Computed values

At the DFT-LDA level, MgCdHgZnS4 [P3] (remark: doubtful: it includes the strain energy of another functional's geometry) shows an energy of mixing ΔE_mix (reference states: MgCd₂ZnS₄ and MgHg₂ZnS₄, both in space group P3m1) of -0.444 meV per atom.